Computed values

r2SCAN predicts that As2P2Te (#19) (NM calculation) has a heat of formation of 0.10 eV atom⁻¹.
PBEsol+DMFT at 600 K with J = 0.55 eV and a fixed double counting gives KCrCoP2 (#119) (j: 0.55, double counting: fixed, kelvin: 600) a relative DMFT spectral weight of the magnetic ions at the poorer gap edge (taken as 0 for no gap or a gap set by a wide band) of 0.0 %.
r2SCAN predicts that LiZnIn2P3 (#119) has an ion-clamped dielectric constant (r²SCAN) of 9.63.
PBEsol predicts that CoAlSi (#62) has an average volume per atom of 13.0 Å3/atom.